DFT results

Calculations on gaseous TiCl3(dmae) (name: trichloro(2-dimethylaminoethoxo)titanium) with ωB97X-D3(BJ) yield a min ∠Cl-Ti-N of 84 degrees, a largest ∠Cl–Ti–N of 171 degrees, a min ∠Cl-Ti-O of 98 degrees, a largest ∠Cl–Ti–O of 127 degrees and a θ(N–Ti–O) of 75 degrees.